orthorhombic Ni2Fe2Pt3 (Imm2, orthorhombic), under an applied pressure of 15 GPa; PBEsol; net magnetic moment 1.00 μB/atom
tetragonal Pt3Fe5 (I-4m2, tetragonal), under an applied pressure of 3 GPa; MACE-MPA-0 (machine-learned potential); volume 13.4 Å³/atom
rhombohedral BiOsCa2O6 (R-3, rhombohedral), biaxially strained by -2% in the (0001) plane; HSE12; calculated band gap 2.10 eV
trigonal ZnSr2H6 (P-3m1, trigonal); PBEsol; density 4.126 g/cm³; mean distance to the nearest neighbour 1.986 Å; lattice constant a 5.217 Å; lattice constant c 4.212 Å; mean distance from the Zn site to its 6 nearest neighbours 1.829 Å